First-principles data

Formula, Symmetry, Case, Method, Remark, Result
orthorhombic perovskite GaYO3, -, O self-interstitial (O_i), r2SCAN with HSE06 band edges, -, (2+/+) level relative to the valence band maximum 0.46 eV; (2+/+) level's depth below the conduction band minimum 5.36 eV; (+/0) level relative to the valence band maximum 1.19 eV; (+/0) level's depth below the conduction band minimum 4.63 eV; (0/2−) level relative to the valence band maximum 3.49 eV; (0/2−) level's depth below the conduction band minimum 2.32 eV
Cd2GeSiAs4, I-4, Sb-for-Ge substitution (Sb_Ge), r2SCAN+rVV10 with HSE06 band edges, -, (+/0) level relative to the valence band maximum 1.00 eV; (+/0) level's depth below the conduction band minimum 0.01 eV
MgB9N, R-3m, excess electron self-trapped as a small polaron, r²SCAN, no self-trapped carrier was found, polaron binding energy 0.00 eV
AlCrTaO6, P42nm, -, r²SCAN, -, V/N 10.0 Å3/atom